Computed values

Q: What does PBEsol (partly with r2SCAN force constants) + T-matrix and Boltzmann transport give for Si on Al's site in α-Al2O3 (space group R-3c) (charge +1, no free-carrier scattering, 1e20 defects/cm³) (remark: the same calculation in r2SCAN missed its lab check on dopants that give free carriers; the defect's scattering is probably a little low)?
A: The phonon thermal conductivity normal to the c-axis at 300 K is 34.9 W m-1 K-1 and the lattice thermal conductivity along the c axis at 300 K is 35.7 W m-1 K-1.

Task: estimate the HSE06 (partly with r2SCAN force constants) + T-matrix and Boltzmann transport result for Cu substituting for Ga (CuGa) in zinc-blende GaAs (space group F-43m) (q = -2, defect density 1×10²⁰ cm⁻³, without phonon-carrier scattering) (remark: the same calculation in r2SCAN missed its lab check on dopants that give free carriers; the change in the bonds probably reaches beyond the atoms calculated).
Answer: phonon thermal conductivity at 300 K with the defect's mass mismatch but unchanged force constants 46.0 W m-1 K-1

Task: estimate the r2SCAN + T-matrix and Boltzmann transport result for Sb on B's site in cubic BAs (space group F-43m) (charge +1, 1 unpaired electron, no free-carrier scattering, 1e20 defects/cm³) (remark: this method missed its lab check on dopants that give free carriers; leaves out scattering by the defect's spin or reorientation).
Answer: phonon thermal conductivity at 300 K with the defect's mass mismatch but unchanged force constants 143 W m-1 K-1 and κ_lat at 300 K with the defect modeled as a pure force-constant perturbation 133 W m-1 K-1

Q: What does r2SCAN + T-matrix and Boltzmann transport give for Au in an interstitial position (Au(i)) in diamond cubic Si (q = +1, defect density 1×10²⁰ cm⁻³, without phonon-carrier scattering) (remark: this method missed its lab check on dopants that give free carriers; rough, as an atom is too loosely held to be harmonic)?
A: The LTC at 300 K with the defect modelled as massless and altering only the interatomic force constants is 95.9 W m-1 K-1.

Q: What does PBEsol (partly with r2SCAN force constants) + T-matrix and Boltzmann transport give for Pt substituting for Si (PtSi) in 4H-SiC (4H, Si(h) site, charge state -1, 3 unpaired electrons, free-carrier scattering neglected, directionally averaged) (remark: the same calculation in r2SCAN missed its lab check on dopants that give free carriers; the defect's scattering is probably a little low; leaves out scattering by the defect's spin or reorientation; from a small supercell, whose images affect the defect strongly)?
A: The phonon thermal conductivity at 300 K and a defect density of 1 × 10¹⁷ cm⁻³ is 421 W m-1 K-1, the κ_L at 300 K with 1 × 10¹⁸ defects/cm³ is 396 W m-1 K-1, the lattice thermal conductivity at 300 K for a defect concentration of 1 × 10¹⁹ cm⁻³ is 296 W m-1 K-1 and the phononic thermal conductivity at 300 K with 1 × 10²⁰ defects per cubic centimeter is 128 W m-1 K-1.

Q: What does HSE06 (partly with r2SCAN force constants) + T-matrix and Boltzmann transport give for H substituting for N (HN) in wurtzite AlN (q = +2, without phonon-carrier scattering, orientational average) (remark: the same calculation in r2SCAN missed its lab check on dopants that give free carriers; the defect's scattering is probably a little low)?
A: The phonon thermal conductivity at 300 K and a defect density of 1 × 10¹⁷ cm⁻³ is 339 W m-1 K-1, the κ_L at 300 K with 1 × 10¹⁸ defects/cm³ is 333 W m-1 K-1, the lattice thermal conductivity at 300 K for a defect concentration of 1 × 10¹⁹ cm⁻³ is 286 W m-1 K-1, the phononic thermal conductivity at 300 K with 1 × 10²⁰ defects per cubic centimeter is 162 W m-1 K-1 and the 300 K lattice thermal conductivity at a defect density of 1E21 cm-3 is 63.1 W m-1 K-1.

Q: What does r2SCAN + T-matrix and Boltzmann transport give for Zn in an interstitial position (Zn(i)) in zinc-blende GaP (space group F-43m) (q = +2, defect density 1×10²⁰ cm⁻³, without phonon-carrier scattering) (remark: this method missed its lab check on dopants that give free carriers; the defect's scattering is probably a little low)?
A: The LTC at 300 K with a 20 nm boundary MFP is 5.70 W m-1 K-1, the LTC at 300 K with a 100 nm boundary MFP is 11.5 W m-1 K-1 and the LTC at 300 K with a 1000 nm boundary MFP is 21.6 W m-1 K-1.

Task: estimate the r2SCAN + T-matrix and Boltzmann transport result for Na substituting for Mg (NaMg) in rock-salt MgO (charge state -1, free-carrier scattering neglected) (remark: this method missed its lab check on dopants that give free carriers; the defect's scattering is probably a little low).
Answer: phonon thermal conductivity at 300 K and a defect density of 1 × 10¹⁷ cm⁻³ 53.8 W m-1 K-1, κ_L at 300 K with 1 × 10¹⁸ defects/cm³ 53.7 W m-1 K-1, lattice thermal conductivity at 300 K for a defect concentration of 1 × 10¹⁹ cm⁻³ 53.4 W m-1 K-1, phononic thermal conductivity at 300 K with 1 × 10²⁰ defects per cubic centimeter 50.1 W m-1 K-1 and 300 K lattice thermal conductivity at a defect density of 1E21 cm-3 36.0 W m-1 K-1

Task: estimate the HSE06 (partly with r2SCAN force constants) + T-matrix and Boltzmann transport result for Co substituting for B (CoB) in c-BN (charge state -1, 3 unpaired electrons, free-carrier scattering neglected) (remark: the same calculation in r2SCAN missed its lab check on dopants that give free carriers; the defect's scattering is probably a little low; leaves out scattering by the defect's spin or reorientation).
Answer: phonon thermal conductivity at 300 K and a defect density of 1 × 10¹⁷ cm⁻³ 900 W m-1 K-1, κ_L at 300 K with 1 × 10¹⁸ defects/cm³ 866 W m-1 K-1, lattice thermal conductivity at 300 K for a defect concentration of 1 × 10¹⁹ cm⁻³ 713 W m-1 K-1, phononic thermal conductivity at 300 K with 1 × 10²⁰ defects per cubic centimeter 372 W m-1 K-1 and 300 K lattice thermal conductivity at a defect density of 1E21 cm-3 120 W m-1 K-1

Q: What does HSE06 (partly with r2SCAN force constants) + T-matrix and Boltzmann transport give for Ge substituting for As (GeAs) in zinc-blende AlAs (charge state -1, free-carrier scattering neglected) (remark: the same calculation in r2SCAN missed its lab check on dopants that give free carriers; the defect's scattering is probably a little low; the change in the bonds probably reaches beyond the atoms calculated)?
A: The phonon thermal conductivity at 300 K and a defect density of 1 × 10¹⁷ cm⁻³ is 100 W m-1 K-1, the κ_L at 300 K with 1 × 10¹⁸ defects/cm³ is 99.8 W m-1 K-1, the lattice thermal conductivity at 300 K for a defect concentration of 1 × 10¹⁹ cm⁻³ is 97.6 W m-1 K-1, the phononic thermal conductivity at 300 K with 1 × 10²⁰ defects per cubic centimeter is 82.6 W m-1 K-1 and the 300 K lattice thermal conductivity at a defect density of 1E21 cm-3 is 47.7 W m-1 K-1.

Task: estimate the r2SCAN + T-matrix and Boltzmann transport result for S substituting for O (SO) in rhombohedral ZnInGaO4 (space group R3m) (1×10^20 uncharged defects per cm³ at oxygen positions with 1 Ga and 3 Zn in the first shell, ordered lattice) (remark: this method missed its lab check; the real, disordered material conducts heat much less well).
Answer: phonon thermal conductivity normal to the c-axis at 300 K 23.4 W m-1 K-1 and lattice thermal conductivity along the c axis at 300 K 18.3 W m-1 K-1

Q: What does PBEsol (partly with r2SCAN force constants) + T-matrix and Boltzmann transport give for Ta substituting for In (TaIn) in zinc-blende InAs (charge state +2, free-carrier scattering neglected) (remark: the same calculation in r2SCAN missed its lab check on dopants that give free carriers; the defect's scattering is probably a little low; the change in the bonds probably reaches beyond the atoms calculated; from a small supercell, whose images affect the defect strongly; the host's gap nearly or wholly closes in this functional)?
A: The phonon thermal conductivity at 300 K and a defect density of 1 × 10¹⁷ cm⁻³ is 20.8 W m-1 K-1, the κ_L at 300 K with 1 × 10¹⁸ defects/cm³ is 20.5 W m-1 K-1, the lattice thermal conductivity at 300 K for a defect concentration of 1 × 10¹⁹ cm⁻³ is 18.4 W m-1 K-1, the phononic thermal conductivity at 300 K with 1 × 10²⁰ defects per cubic centimeter is 11.1 W m-1 K-1 and the 300 K lattice thermal conductivity at a defect density of 1E21 cm-3 is 4.68 W m-1 K-1.

Task: estimate the HSE06 (partly with r2SCAN force constants) + T-matrix and Boltzmann transport result for Li in an interstitial position (Li(i)) in cubic InP (space group F-43m) (q = +1, defect density 1×10²⁰ cm⁻³, without phonon-carrier scattering) (remark: the same calculation in r2SCAN missed its lab check on dopants that give free carriers; the defect's scattering is probably a little low).
Answer: LTC at 300 K with the defect modelled as massless and altering only the interatomic force constants 48.7 W m-1 K-1

Q: What does r2SCAN + T-matrix and Boltzmann transport give for Ru substituting for Ga (RuGa) in alpha-GaN (defect charge +1, conc. 1E20 cm-3, w/o free-carrier scattering, directional avg.) (remark: this method missed its lab check on dopants that give free carriers)?
A: The phonon thermal conductivity at 300 K with the defect's mass mismatch but unchanged force constants is 193 W m-1 K-1.

Task: estimate the HSE06 (partly with r2SCAN force constants) + T-matrix and Boltzmann transport result for Zn on a lattice site (ZnC) in cubic C (space group Fd-3m) (charge state -2, free-carrier scattering neglected) (remark: the same calculation in r2SCAN missed its lab check on dopants that give free carriers; rough, as it's largely extrapolated to long waves; from a small supercell, whose images affect the defect strongly).
Answer: 300 K lattice thermal conductivity at a defect density of 1E21 cm-3 191 W m-1 K-1

Task: estimate the r2SCAN + T-matrix and Boltzmann transport result for Sb substituting for Ga (SbGa) in monoclinic Ga2O3 (1 × 10²⁰ charge-neutral defects per cm³ on octahedral gallium sites, mean over crystal directions) (remark: this method missed its lab check).
Answer: LTC at 300 K with a 20 nm boundary MFP 5.18 W m-1 K-1, LTC at 300 K with a 100 nm boundary MFP 7.75 W m-1 K-1 and LTC at 300 K with a 1000 nm boundary MFP 11.0 W m-1 K-1